First-principles data

crystal & space group & case & method & remark & result \\
\hline
Hg1 Mg1 Pt1 Si1 & P6_3mc, hexagonal & - & PBE & doubtful & average DOS within approximately ±0.4 eV of the Fermi level 0.385 states/eV per atom \\
B2 C1 Te1 & - & atomically thin sheet, two layers, parallel, B over Te & rev-vdW-DF2 & doubtful & E_vac − E_F 3.2 eV \\